Calculated properties

compound; system; functional; remark; infrared intensity (per cell, field normal to the surface) [km/mol]
α-cristobalite SiO2(101) with 4.9 single silanols per nm²; "band of the skeletal bend at C bonded to Mo and O (mixed with the skeletal bend at Mo bonded to five C and O; torsion of OH bonded to Si; the 4th highest in wavenumber of 4 such; one mode per cell) at the reacting site after the step Mo(CO)6 → Mo(CO)5* + CO, 1.6 nm² cell"; r2SCAN+rVV10; "not checked against measurements; the product may have lower forms; less sure, as it couples to atoms that were held"; 4.4